DFT results

1. SrPb3S4 [Cmmm], P substituting for S (next to 5 Pb and 1 Sr), 1 in 16: HSE06 theoretical largest gap near E_F 1.093 eV, theoretical gap between the highest occupied and lowest unoccupied levels 0.000 eV
2. Ta4WC5 [I4/mmm], (001) surface, 11.0 Å film: r²SCAN+SOC (remark: doubtful: it includes the strain energy of another functional's geometry) surface formation energy 1.7 J/m^2
3. V7Pt [Im-3m], Ni substituting for Pt, 1 in 4: r2SCAN substitution energy E_sub 1.6 eV
4. Nb7 Ta1 [I4/mmm], neutral Nb-site vacancy (VNb) (site 1 of 3), supercell of 32 atoms: r²SCAN+rVV10+SOC N(E) within ~0.4 eV of E_F 1.319 states/eV per atom
5. Nb1 Rb3 Se3 Te1 [R3m], neutral Nb-site vacancy (VNb), supercell of 32 atoms: GW (G₀W₀@r²SCAN) theoretical largest gap near E_F 1.821 eV, theoretical gap between the highest occupied and lowest unoccupied levels 1.821 eV
6. Ag1 F5 Mg1 Zn1 [Cmc21]: PBEsol mean electronic dielectric constant ε_∞ 2.604, direction-averaged n(0) 1.614
7. (11-20) Co1 Cu5 Ni2 surface [R3m], 5.0 Å thick: PBEsol surface formation energy 2.3 J/m^2
8. K4 Sb2 Zn1 [R-3m]: HSE06 theoretical minimum vertical band gap 1.486 eV
9. MoNi2Si2 [P4/mbm], (100) surface, 6.7 Å film: HISS N(E) within ~0.2 eV of E_F 0.324 states/eV per atom
10. Ge1 O8 Zr3 [I-42m], W on the Ge site (WGe), 1 in every 4 substituted: r²SCAN+D3(BJ) substitution energy E_sub 1.2 eV
11. Ga1 In2 Mg5 [I4/mmm]: r2SCAN atomic volume 21 Å³ per atom
12. (100) Fe10 Si1 surface [C2/m], 5.0 Å thick: r2SCAN N(E) within ~0.2 eV of E_F 0.797 states/eV per atom, spin polarisation of the electronic states near the Fermi level -54.31 %, largest single-site spin moment (m_max) 3.148 Bohr magnetons
13. Au1 Pd14 Zr1 [P4/mmm], neutral Pd-site vacancy (VPd) (site 5 of 5), supercell of 32 atoms: HISS N(E) within ~0.4 eV of E_F 0.657 states/eV per atom
14. (110) Ca3 La1 Mg4 surface [P4/mmm], 11.1 Å thick: r²SCAN+SOC (remark: doubtful: it includes the strain energy of another functional's geometry) surface formation energy 0.7 J/m^2
15. divanadium pentoxide [P-1]: rVV10 cell parameter a 4.282 angstrom, cell parameter along the b axis 6.622 angstrom, c-axis lattice parameter 6.723 angstrom
16. Cs2 H6 Mn1 Na1 [P-3m1], neutral Cs-site vacancy (VCs), 30-atom supercell, referenced to the pure elements: vdW-DF-cx (remark: doubtful: it includes the strain energy of another functional's geometry) energy of formation 1.4 eV
17. Al1 In2 N4 Sc1 [I-4]: PBEsol Debye temperature from elastic constants 458.1 K
18. Ca1 Ge2 O5 [P-1], Ta on the Ca site (TaCa), 1 in every 4 substituted: SCAN+rVV10 (remark: doubtful: it includes the strain energy of another functional's geometry) substitution energy E_sub 5.2 eV
19. alpha-PbO2-type GeO2 [Pbcn], P substituting for Ge, 1 in 8: GAM (remark: doubtful: it includes the strain energy of another functional's geometry) substitution energy E_sub 1.5 eV
20. Cs4TlCl5 [I4]: MACE-MPA-0 (machine-learned potential) (remark: without LO-TO splitting) highest Γ-point phonon frequency 120 cm⁻¹
21. Ba2CaAlGaP4 [Cm]: TASK hole conductivity effective mass (directional harmonic mean) 0.859 m_e
22. Cs2IrPdO6 [P-3m1], neutral Cs interstitial, 30-atom cell, from the pure elements: SevenNet-l3i5 (machine-learned potential) (remark: not the ground state) energy of formation -0.9 eV
23. (100) Ge1 Mg2 Pt1 Sr1 surface [I4mm], 8.8 Å thick: optB86b-vdW workfunction 3.6 eV
24. Nb4B2SnS [P-6m2], neutral S vacancy, 32-atom cell: r²SCAN+D3(BJ) N(E) within ~0.4 eV of E_F 0.432 states/eV per atom